SevenNet-0 (machine-learned potential) predicts that Zn$_3$Al$_2$Se$_6$ (R3) has a G$_{VRH}$ of 20.22 GPa, a VRH Young's modulus of 51.54 GPa, a second-order elastic constant C$_{11}$ of 63.89 GPa, a second-order elastic constant C$_{12}$ of 25.68 GPa, a second-order elastic constant C$_{13}$ of 20.88 GPa and a second-order elastic constant C$_{33}$ of 81.63 GPa.
PET-MAD-S 1.6 (machine-learned potential) gives Be$_3$HgS$_2$Se$_2$ (Fmm2) a G$_{VRH}$ of 42.38 GPa, a VRH Young's modulus of 107.5 GPa, a highest zone-center phonon frequency of the computed cell of 567.2 cm-1, a mixing enthalpy with respect to P$\bar{4}$m2 Be$_2$SSe and P$\bar{4}$m2 Hg$_2$SSe of 44.17 meV per atom, a VRH Poisson's ratio of 0.268 and a polycrystalline longitudinal elastic wave velocity v$_l$ of 5.110 km/s.
MACE-MPA-0 (machine-learned potential) gives Sr$_2$AuCu (R3m) a G$_{VRH}$ of 10.09 GPa, a VRH Young's modulus of 26.09 GPa, a second-order elastic constant C$_{11}$ of 45.26 GPa, a second-order elastic constant C$_{12}$ of 22.39 GPa, a second-order elastic constant C$_{13}$ of 8.26 GPa and a second-order elastic constant C$_{33}$ of 29.69 GPa.
GGA-PBEsol gives In$_2$GaAlSb$_3$As (P1) a G$_{VRH}$ of 26.10 GPa, a VRH Young's modulus of 66.70 GPa, a highest zone-center phonon frequency of the computed cell of 324.7 cm-1, a mixing enthalpy with respect to Cm In$_3$AlSb$_3$As and Cm Ga$_3$AlSb$_3$As of 1.532 meV per atom, a VRH Poisson's ratio of 0.278 and an empirical Vickers hardness estimate of 3.940 GPa.
GGA-PBEsol predicts that ordered HgSe$_{0.8}$Te$_{0.2}$ (R3m) has a G$_{VRH}$ of 13.96 GPa, a VRH Young's modulus of 38.26 GPa, a second-order elastic constant C$_{11}$ of 72.63 GPa, a second-order elastic constant C$_{12}$ of 39.39 GPa, a second-order elastic constant C$_{13}$ of 34.67 GPa and a second-order elastic constant C$_{33}$ of 78.53 GPa.
optPBE-vdW gives Ba$_2$SrNBi (P4/mmm) a G$_{VRH}$ of 28.77 GPa, a VRH Young's modulus of 69.34 GPa, a second-order elastic constant C$_{11}$ of 75.50 GPa, a second-order elastic constant C$_{12}$ of 18.38 GPa, a second-order elastic constant C$_{13}$ of 20.94 GPa and a second-order elastic constant C$_{33}$ of 81.37 GPa.
PET-OMat-S (machine-learned potential) predicts that K$_2$Ca$_2$AsP (P$\bar{4}$m2) has a G$_{VRH}$ of 10.20 GPa, a VRH Young's modulus of 27.40 GPa, a second-order elastic constant C$_{11}$ of 42.05 GPa, a second-order elastic constant C$_{12}$ of 30.21 GPa, a second-order elastic constant C$_{13}$ of 14.76 GPa and a second-order elastic constant C$_{33}$ of 57.69 GPa.
PET-OMAD-S (machine-learned potential) predicts that ZrMoSi$_2$ (Pmm2) has a G$_{VRH}$ of 51.10 GPa, a VRH Young's modulus of 137.3 GPa, a VRH Poisson's ratio of 0.343, a polycrystalline longitudinal elastic wave velocity v$_l$ of 5.856 km/s, an isotropic aggregate V$_S$ of 2.861 km/s and a Debye temperature from elastic constants of 378.2 K.